First-principles data

Compound, Space group, Case, Method, Remark, Result, experiment
HgBeSe2, No. 122, -, HSE, -, atomic volume 22.3 Å³/atom, -
Nb4Ga2C, No. 227, -, r²SCAN, -, atomic volume 15.2 Å³/atom, -
Mg3N2, Pbcn, -, r²SCAN, -, crystal density 2.88 g/cm^3; energy relative to competing phases 82 meV per atom; E_coh 3.78 eV/atom, "Mg3N2 (Ia-3): cohesive energy 439.58 kcal/mol (0 K); Mg3N2 (Mn2O3 type, Ia-3): density 2.705 g/cm³ (X-ray)"
NaZnSnSb, No. 19, temperature: 300, r²SCAN, -, c-axis lattice thermal conductivity at 300 K from the Boltzmann transport equation with r2SCAN 1.38 W/mK, -
Re3B, No. 167, -, "Meep, on r2SCAN", -, wire-grid polarisation extinction ratio for 248 nm light 35.0 dB; WGP transmittance at 248 nm 50 %, -
tin telluride (SnTe), No. 186, -, HSEsol, -, formation energy from the elements -0.26 eV/atom, SnTe (Fm-3m): formation enthalpy -14.5 kcal/mol (298 K)
Zr4CN3, No. 194, -, r²SCAN, -, incompressibility 249 GPa, -
IrZnIn2, No. 136, temperature: 300, "derived from AMSET without the carriers' screening of phonons (r2SCAN's bands fitted to HSE06's, with spin-orbit coupling), and from the phonons' Boltzmann equation (r2SCAN)", -, "ZT_max (p-type, T = 600 K, κph scaled from 300 K) 0.94", -
Hf2SeS2, P3m1, -, "r2SCAN, for the best-conducting or the mean polarisation", above a zero of ε1 at 1.60 eV that is too damped to count, energy of the lowest-lying plasmon mode for the most conducting or the mean polarization 20.53 eV, -
greenockite (cadmium sulfide), -, -, HISS, -, band gap calculated with HISS 2.70 eV; calculated HISS minimum direct gap minus fundamental gap 0.00 eV, band gap 2.42 eV (hexagonal)
MgGa2GeN4, I-42m, -, HSE, -, magnetic moment 0.00 μB per atom, -
Mn3SbTe2, No. 8, -, r²SCAN, -, shear modulus of elasticity 8 GPa; Young's modulus 22 GPa, -
Li2SnSe2Cl2, R-3m, -, r²SCAN, -, incompressibility 19 GPa, -
MgZr3N2Cl6, P3m1, -, vdW-DF-cx, -, atomic volume 19.8 Å³/atom, -
thallium bismuth selenide (TlBiSe2), No. 123, -, r2SCAN+rVV10, -, atomic volume 27.8 Å³/atom, -
AlRhO3, No. 161, (01-12) surface, r²SCAN, may be polar, E_surf 1.69 J/m², -